Computed values

compound & symmetry & case & theory & remark & result \\
\hline
H interstitial in amorphous In-Hf-Zn-O (In:Hf:Zn = 3:1:2) & - & mean over sites & r2SCAN meta-GGA & a learned potential made the glass; not checked against measurements; the RPA puts such levels lower in energy & transition level below conduction band (+1/-1, counting only the hydride at -1) -0.75 eV \\
O interstitial in amorphous In-Ga-Zn-O (In:Ga:Zn = 1:4:1) & - & at a site where it rests at charge 0 as a peroxide ion, with O bonded to Ga at 1.92 Å, Ga at 1.95 Å, and O bonded to Ga at 2.03 Å, Zn at 2.06 Å & HSE06 hybrid DFT & a learned potential made the glass; not checked against measurements, and a related check on crystals missed; the RPA puts such levels lower in energy; one site in one model; includes a lasting rearrangement of the glass & transition level below conduction band (0/-2) 1.20 eV \\
O2 interstitial in amorphous In-Ga oxide with a cation ratio of In:Ga = 2:1 & - & at a site beside a void where it rests at charge 0 as a triplet O2 molecule, with O bonded to In at 2.33 Å, In at 2.52 Å, and O bonded to In at 2.64 Å, In at 2.65 Å & DD-PBE0 & a learned potential made the glass; not checked against measurements, and a related check on crystals missed; one site in one model & transition level below conduction band (-1/-2) 1.16 eV \\
interstitial O in amorphous InGaZnO4 (cooled at 270 K/ps) & - & at a site where it rests at charge 0 as a peroxide ion, with O bonded to Zn at 1.94 Å, Zn at 1.98 Å, and O bonded to Zn at 1.93 Å, In at 2.15 Å & HSE06 (relaxed in HSE06) & a learned potential made the glass; not checked against measurements, and a related check on crystals missed; one site in one model; includes a lasting rearrangement of the glass & transition level below conduction band (-1/-2) 1.06 eV; transition level above valence band (0/-2) 1.56 eV; transition level above valence band (-1/-2) 1.37 eV \\
O interstitial in amorphous In-Zn-O (In:Zn = 1:1) & - & at a site where it rests at charge 0 as a peroxide ion, with O bonded to Zn at 1.99 Å, Zn at 2.16 Å, In at 2.21 Å, and O bonded to Zn at 2.12 Å, Zn at 2.19 Å, In at 2.30 Å & DD-PBE0 & a learned potential made the glass; not checked against measurements, and a related check on crystals missed; a single hole may be bound too weakly; one site in one model; includes a lasting rearrangement of the glass & transition level below conduction band (0/-1) 0.62 eV; transition level below conduction band (-1/-2) 1.31 eV; transition level above valence band (-1/-2) 1.43 eV \\
Cl on O's site in amorphous In-Ga oxide (In:Ga = 1:5) & - & at an O site originally bonded to Ga at 1.85 Å, Ga at 1.90 Å, Ga at 1.91 Å & HSE06 (relaxed in HSE06) & a learned potential made the glass; not checked against measurements; one site in one model; includes a lasting rearrangement of the glass & transition level below conduction band (+1/-1) -0.48 eV \\
Cl on O's site in amorphous Ga-Zn oxide (Ga:Zn = 2:1) & - & at an O site originally bonded to Ga at 1.83 Å, Ga at 1.84 Å, Zn at 2.02 Å & r2SCAN meta-GGA & a learned potential made the glass; not checked against measurements; one site in one model; one of its charges may have a lower form; includes a lasting rearrangement of the glass & transition level below conduction band (+1/-1) -0.42 eV \\
substitutional F on the O site in amorphous Ga-Zn-O (Ga:Zn = 1:5) & - & at an O site originally bonded to Zn at 1.82 Å, Zn at 2.05 Å, Zn at 2.12 Å, Zn at 2.18 Å & HSE06 hybrid DFT & a learned potential made the glass; not checked against measurements; one site in one model; one of its charges may have a lower form & transition level below conduction band (+1/-1) -0.36 eV \\
interstitial O in amorphous In-Ga-Zn oxide (In:Ga:Zn = 3:1:1) & - & at a site where it rests at charge 0 as a peroxide ion, with O bonded to Zn at 1.97 Å, Ga at 2.04 Å, and O bonded to In at 2.09 Å, In at 2.19 Å & DD-PBE0 & a learned potential made the glass; not checked against measurements, and a related check on crystals missed; one site in one model; includes a lasting rearrangement of the glass & transition level below conduction band (0/-2) 0.80 eV \\
α-aluminium trifluoride & R-3c & Ni_i & HSE06 hybrid DFT & a lower state may be missing; less sure for a partly filled d or f shell; the host's gap may be too narrow; this method missed its lab check & transition level below conduction band (+1/-1) 1.75 eV; transition level below conduction band (-1/-2) 0.57 eV \\
substitutional Cl on the O site in amorphous In-Ga-O (In:Ga = 3:1) & - & at an O site originally bonded to In at 2.15 Å, In at 2.16 Å, In at 2.17 Å, In at 2.21 Å & DD-PBE0 & a learned potential made the glass; not checked against measurements; one site in one model; one of its charges may have a lower form; includes a lasting rearrangement of the glass & transition level below conduction band (+1/-1) -0.85 eV \\
H interstitial in amorphous Sn-Zn-O (Sn:Zn = 1:2) & - & mean over samples & HSE06 hybrid DFT & a learned potential made the glass; not checked against measurements; the RPA puts such levels lower in energy & transition level below conduction band (+1/-1, between each charge's most stable site, counting only the hydride at -1) -0.79 eV \\